Computed values

| Formula | Space group | Method | Remark | E − E(Cmcm) [meV per atom] |
|---|---|---|---|---|
| zirconium monosilicide (ZrSi) | Pm3̄m, #221 | WC | doubtful: it includes the strain energy of another functional's geometry | 596.6 |
| wolframite-type MgMoO4 | P2/c | r²SCAN | doubtful: it includes the strain energy of another functional's geometry | -7.76 |
| ZrSi2 | P6/mmm | HSE12s | doubtful: it includes the strain energy of another functional's geometry | 408.3 |